{"formula": "otherwise uncovered silicon (001) surface with 2×1 periodicity", "case": "reaction H* + H* → H2(g) (recombinative desorption) at the two atoms of one dimer (Si-H and Si-H), 2.36 nm² cell", "xc": "r2SCAN+rVV10", "zero-point correction to the activation barrier [eV]": -0.10, "zero-point correction to the reaction energy (to the separated products) [eV]": -0.16}
{"formula": "a-SiO₂, 1.4 free OH per square nanometre", "case": "ligand transfer O* + NbF5 → O-NbF4* + F*, which hands F to a top Si atom (originally bonded to 4 O), 1.45 nm² cell", "xc": "r2SCAN+rVV10", "remark": "one patch of a glass that a learned potential made; the site is in a strained three-membered ring; the surface is metastable, as it has a lower form", "zero-point correction to the activation barrier (from the adsorbed state) [eV]": 0.02, "zero-point correction to the transition-state energy (relative to the separated reactants) [eV]": 0.08, "zero-point correction to the adsorption energy before reaction [eV]": 0.06, "zero-point correction to the reaction energy (from the separated reactants to the product) [eV]": 0.07}